DFT results

Within HSE06 ΔSCF, a C atom (bonded to 1 N at 1.52 Å and 3 Si at 1.96 to 1.99 Å; bonded to the added N; 1.3 Å into the 4H-SiC from the interface at the Si face (0001) of 4H-SiC) at a C dangling bond (backed by three C, a C on a Si site of the top layer) with N in place of the C (charge +1; spin moment 1 μB; 1.1 Å into the 4H-SiC from the interface at the Si face (0001) of 4H-SiC) in a stack of SiO2 on the polar faces of 4H-SiC (model 4) (remark: atoms' shifts narrowly missed their lab check; one small model of the interface; the mean of any spin-split line) is found to have a change in the same atom's C 1s binding energy on introducing the defect of 1.61 eV.

A C atom (in C2H6In; bonded to 3 H and In; one of 2 alike) of reacted InMe3 (split into C2H6In (on F) and CH3 (on Al)) on amorphous Al2O3 with 7.2 F atoms/nm² (0.90 nm⁻² coverage) was studied in HSE06 ΔSCF on r²SCAN+rVV10 geometries (remark: not checked against measurements; one small patch, and a learned potential made the glass; the surface is metastable, as it has a lower form; other products may be lower), where its C 1s BE shift relative to C coordinated to 3 H and one In in trimethylindium (TMI) vapor equals 1.69 eV.